Simulation summary

With r2SCAN+rVV10, we obtain for a Cl atom (bonded to Hf; one of 2 alike) of intact adsorbed HfCl4 on bare zinc-blende ZnS(110) (coverage 0.82 per nm²) a Cl–Hf bond length of 2.31 Å and a height h above the top non-H atom of the adsorbate-free slab of 3.5 Å.